{"compound": "Al2Ga6TeS5Se2", "space_group": "Cm, monoclinic", "method": "LDA", "remark": "doubtful", "electron band mass [mₑ]": 0.48}
{"compound": "AgAlSTe", "space_group": "I212121", "method": "PBEsol", "electron band mass [mₑ]": 0.17}
{"compound": "Ga3SeS2", "space_group": "Cm", "method": "r2SCAN+D3(BJ)", "electron band mass [mₑ]": 0.21}
{"compound": "In3Ga3Al2P2As6", "space_group": "C2, monoclinic", "method": "PBEsol", "electron band mass [mₑ]": 0.05}
{"compound": "Ba4Cu8Te3Se5", "space_group": "Pm, monoclinic", "method": "PBEsol", "electron band mass [mₑ]": 0.17}
{"compound": "CsZnAs", "space_group": "P-6m2, hexagonal", "method": "r2SCAN", "electron band mass [mₑ]": 0.09}
{"compound": "Mg2GaAl2InO8", "space_group": "Cm, monoclinic", "method": "BEEF-vdW", "electron band mass [mₑ]": 0.31}
{"compound": "AlGa2Se3", "space_group": "P-1, triclinic", "method": "LDA", "remark": "doubtful", "electron band mass [mₑ]": 0.13}
{"compound": "Pb3Cd2S5", "space_group": "C2/m, monoclinic", "method": "PBEsol", "electron band mass [mₑ]": 0.29}
{"compound": "Sn2InSbTe5", "space_group": "P2_1, monoclinic", "method": "rVV10", "remark": "doubtful", "electron band mass [mₑ]": 0.31}
{"compound": "Ba3Se2Po", "space_group": "P-3m1, trigonal", "method": "r2SCAN", "electron band mass [mₑ]": 0.41}
{"compound": "Tl3SbAs2Te6", "space_group": "C2/m, monoclinic", "method": "r2SCAN", "electron band mass [mₑ]": 0.11}
{"compound": "SrBiSe2F", "space_group": "P4/nmm, tetragonal", "system": "nanosheet, 1 layer thick", "method": "r2SCAN+D3(BJ)", "electron band mass [mₑ]": 0.11}
{"compound": "Nb2W2O11", "space_group": "R-3m, rhombohedral", "method": "r2SCAN+rVV10", "electron band mass [mₑ]": 0.70}
{"compound": "TlCdSbBr6", "space_group": "P312, trigonal", "method": "r2SCAN+rVV10", "electron band mass [mₑ]": 0.96}
{"compound": "Ca5MgSe6", "space_group": "P-62m", "method": "r2SCAN", "electron band mass [mₑ]": 0.31}